Simulation summary

(10-2) AlNa3S3 surface (P2_1/c, #14), Na-terminated, with Na and 2 S beneath / r²SCAN / specific surface energy: 0.4 J/m2
(100) NbSiSb surface (P4/nmm, #129), NbSiSb-terminated, with NbSiSb beneath / r²SCAN / specific surface energy: 1.7 J/m2
SrRu2O8 (R-3), (01-12) surface, ending in O over O, Ru, O, O and Sr / r²SCAN / specific surface energy: 0.3 J/m2
(112) InSr5Ge2 surface (I4/mcm, #140), terminated by a half layer of Sr, with Sr beneath / r²SCAN / specific surface energy: 0.6 J/m2
(111) CsCl-type ZnY surface, terminated by a half layer of Zn, with Y beneath / r²SCAN / specific surface energy: 1.3 J/m2
(10-12) RhSrTeO6 surface (P-31c, #163), terminated by 4 O, with RhTe beneath / r²SCAN / specific surface energy: 0.9 J/m2
rock-salt NaCl (Fm-3m), (110) surface, ending in NaCl over NaCl / r²SCAN / specific surface energy: 0.4 J/m2 [experiment: NaCl (Fm-3m): surface energy 0.3 J/m² (in air, splitting)]
(101) RhNb surface (Pmma, #51), Rh-terminated, with Nb beneath / r²SCAN / specific surface energy: 2.7 J/m2
(11-20) LiNbO3-type ZnGeO3 surface, O-terminated, with O and O beneath / r²SCAN / specific surface energy: 1.3 J/m2
Rb2Li2GeO4 (P-1), (001) surface, ending in Rb over O / r²SCAN / specific surface energy: 0.5 J/m2
(010) β-ZnB4O7 surface, O-terminated, with 2 B (out of B2O4), Zn, 4 O (out of B2O4) and 2 O beneath / r²SCAN / specific surface energy: 0.9 J/m2
(111) Rb2C2O4 surface (Pbam, #55), O-terminated, with Rb beneath / r²SCAN / specific surface energy: 0.2 J/m2
(0001) HoNaSe2 surface (R-3m, #166), terminated by a half layer of Na, with Se beneath / r²SCAN+rVV10 / specific surface energy: 0.6 J/m2
(10-14) MgMnC2O6 surface (R-3, #148), O-terminated, with O and MgMnC2O2 beneath / r²SCAN+U / specific surface energy: 0.6 J/m2
(101) Ni3Y2Si5 surface (Ibam, #72), Ni-terminated, with Si beneath / r²SCAN / specific surface energy: 1.5 J/m2
(001) RhZrP surface (Pnma, #62), Rh-terminated, with P beneath / r²SCAN / specific surface energy: 2.0 J/m2